Simulation summary

crystal, system, method, remark, result
monoclinic hafnium(IV) oxide, "lanthanum substitutional on hafnium adjacent to a tin substitutional on hafnium, charge -1, atom: O with 1 Sn at 1.97 Å, 1 Hf at 2.06 Å and 1 La at 2.26 Å, 2.0 Å from the defect", HSE06 ΔSCF on r2SCAN geometries, such values missed their lab check, O 1s core-level shift relative to the same site in the perfect crystal -0.36 eV; ΔE_B(O 1s) relative to the perfect-crystal O site average -0.62 eV
amorphous Ga-Zn-O with Ga:Zn = 5:1, "O atom (neighbours Ga at 1.84 Å (which has 4 O), Zn at 2.04 Å (3 O), Zn at 2.06 Å (4 O), Zn at 2.10 Å (5 O); 2.65 Å from the defect) at an O vacancy (charge 0; the missing O was bonded to 1 Ga and 2 Zn; nearest metals Ga at 1.5 Å, Zn at 1.6 Å, Zn at 2.5 Å, Ga at 3.2 Å and Ga at 3.5 Å)", HSE06 ΔSCF on r2SCAN geometries, not checked against measurements; a learned potential made the glass, O 1s core-level shift (CLS) from the mean O binding energy in the pristine film -0.10 eV
"In-Ga-Zn oxide (amorphous, 2:1:3 metal atomic ratio)", "O atom (neighbours Zn at 1.92 Å (which has 4 O), Zn at 2.02 Å (4 O), In at 2.16 Å (5 O), Zn at 2.16 Å (4 O); 2.25 Å from the defect) at an O vacancy (charge 0; the missing O was bonded to 3 In and 1 Zn; nearest metals In at 1.9 Å, Zn at 2.3 Å, In at 2.4 Å, In at 2.5 Å and Zn at 2.8 Å)", r2SCAN ΔSCF, not checked against measurements; a learned potential made the glass; it may ionize in a larger cell, O 1s core-level shift (CLS) from the mean O binding energy in the pristine film -0.38 eV
amorphous Ga-Zn oxide (Ga:Zn = 1:5), "O atom (neighbours Ga at 1.79 Å (which has 4 O), Zn at 1.91 Å (4 O), Zn at 1.93 Å (4 O); 2.53 Å from the defect) at interstitial H (charge -1; as H on metal; nearest metals Zn at 1.6 Å, Zn at 1.7 Å, Zn at 2.5 Å, Zn at 3.0 Å and Ga at 3.0 Å)", HSE06 ΔSCF on r2SCAN geometries, "not checked against measurements; a learned potential made the glass; usually not the lowest form at this charge; includes a lasting rearrangement of the glass; without the cell's charged background, about 0.2 eV higher per unit of positive charge", O 1s core-level shift (CLS) from the mean O binding energy in the pristine film -0.61 eV
α-tin(II) oxide, "oxygen monovacancy adjacent to an interstitial hydrogen atom, charge +1, atom: O with 4 Sn at 2.19 to 2.29 Å, 2.6 Å from the defect", PBEsol ΔSCF on r2SCAN geometries, such values missed their lab check; the H fills the vacancy, O 1s XPS chemical shift relative to the defect-free host 0.22 eV